{"compound": "zinc-blende indium monophosphide", "space_group": "F-43m", "system": "Cr-for-In substitution (CrIn), total spin moment of 3 μB in the 0 charge state and 4 μB in the -1 charge state", "method": "HSE06 + one-dimensional multiphonon theory", "remark": "from an extrapolated curve; other routes probably dominate; such values missed their lab check badly, and real capture can be far faster", "direct multiphonon capture cross-section at 150 K (hole capture at charge -1) [cm²]": 9.2e-22, "direct multiphonon capture cross-section at 450 K (hole capture at charge -1) [cm²]": 2.8e-18, "direct multiphonon capture coefficient at 300 K (hole capture at charge -1) [cm³/s]": 1.8e-12, "activation energy of the capture cross-section near 300 K (hole capture at charge -1) [eV]": 0.20}